Simulation summary

Within r²SCAN+rVV10, the band of the antisymmetric deformation of CH3 bonded to O (6 modes per cell) at the reacting site before the step O-Hf(OMe)3* + H2O → O-Hf(OH)(OMe)2* + MeOH (earlier: Hf(OMe)4 monomer binds at O-H and loses OMe as MeOH) on α-cristobalite SiO$_2$(101) with a single-silanol density of 4.9 nm⁻² (1.6 nm² surface cell) (remark: not checked against measurements) is found to have a per-cell infrared absorption intensity for light polarized normal to the surface of 9.9 km/mol.